Computed values

Task: estimate the PBEsol result for RuAl6Si2 (space group P-62m).
Answer: C33 157.8 GPa, C44 55.46 GPa, Poisson's ratio νH in the Hill approximation 0.263, aggregate compressional wave velocity VP 7.085 km s⁻¹, transverse elastic wave velocity in the polycrystal 4.019 km s⁻¹ and elastic-constant Debye temperature TD 531.1 K